Calculated properties

* CdGa4Sb4S(01-120) [R3m], terminated by CdS over Ga4Sb4, from the bulk band edges: r²SCAN+rVV10 electron affinity (EA) 4.3 eV
* X2-Er2SiO5(20-1), terminated by O over O, from the bulk band edges: HSE06 (remark: 4f levels left out) electron affinity (EA) 1.1 eV
* Ag3P11(11-1) [Cm], terminated by a half-occupied layer of Ag over P, from the bulk band edges: HSE06 electron affinity (EA) 3.6 eV
* ScInF6(01-12) [R-3], terminated by a half-occupied layer of F over 2 F and ScIn, from the bulk band edges: HSE06 electron affinity (EA) 3.9 eV
* ordered CuAlSe1.5S0.5(110) [C2], terminated by Cu over Se, from the bulk band edges: HSE06 electron affinity (EA) 3.4 eV
* piemontite (Ca2MnAl2Si3O12(OH)), (001) surface plane, terminated by H (out of O2H) over O, O (out of CaO) and 2 Al, from the bulk band edges: r²SCAN+U electron affinity (EA) 4.3 eV
* CaGa2S4(001) [Fddd], terminated by a half-occupied layer of Ca over S, Ga2S2, S, Ca and S, from the bulk band edges: r²SCAN electron affinity (EA) 1.8 eV
* Cu3PSe3S(001) [Cm], terminated by a half-occupied layer of Cu over Se, from the bulk band edges: r²SCAN electron affinity (EA) 4.3 eV
* SrTeO3·H2O(100) [P21/c], terminated by H over O, from the bulk band edges: HSE06 electron affinity (EA) 1.9 eV
* Ag3NSeO3 [R3c], (10-11) surface, ending in half a plane of O over AgNO, from the bulk band edges: r²SCAN electron affinity (EA) 5.3 eV
* InAlN2 [I-42d], (101) surface, ending in half a plane of N over In, from the bulk band edges: r²SCAN electron affinity (EA) 3.0 eV
* La3Bi5O12 [I-43m], (211) surface, ending in La2Bi2O over O, from the bulk band edges: r²SCAN electron affinity (EA) 1.9 eV
* PdO2(010) [Pnnm], terminated by a half-occupied layer of O over Pd, 2 O and Pd, from the bulk band edges: r²SCAN electron affinity (EA) 7.4 eV
* K3Na(SO4)2 [P-3m1], (0001) surface, ending in half a plane of K over O, from the bulk band edges: r²SCAN electron affinity (EA) 0.1 eV
* Sr2Al6O11 [Pnnm], (001) surface, ending in 2 O (out of AlO4) over Al2O2, from the bulk band edges: HSE06 electron affinity (EA) 1.7 eV
* YSnF7(100) [P21/c], terminated by F over F, from the bulk band edges: HSE06 electron affinity (EA) 4.6 eV
* Ag2HgSiSe4(103) [I-42m], terminated by Ag over Se, from the bulk band edges: HSE06 electron affinity (EA) 5.0 eV
* CaFe2Si4O12(11-1) [C2], terminated by Ca0.5O (out of CaO) over Si, from the bulk band edges: r²SCAN+U electron affinity (EA) 4.5 eV
* AlCl3(110) [C2/m], terminated by Cl over Al, from the bulk band edges: r²SCAN+rVV10 electron affinity (EA) 3.5 eV
* BaSn2O3(111) [C2/c], terminated by Sn over Ba, from the bulk band edges: r²SCAN electron affinity (EA) 2.5 eV
* Na2Pd3O4(001) [Immm], terminated by Na over 2 O, from the bulk band edges: HSE06 (remark: The ionisation energy lies outside the usual range, so it may be wrong) electron affinity (EA) 0.3 eV
* beta-LiGaO2(100), terminated by LiGaO2 over LiGaO2, from the bulk band edges: r²SCAN electron affinity (EA) 3.1 eV
* ScMnAsO(102) [P4/nmm], terminated by MnO over As, from the bulk band edges: r²SCAN electron affinity (EA) 3.9 eV
* PbAl2O4(120) [Ama2], terminated by a half-occupied layer of O over O and Al, from the bulk band edges: r²SCAN electron affinity (EA) 2.4 eV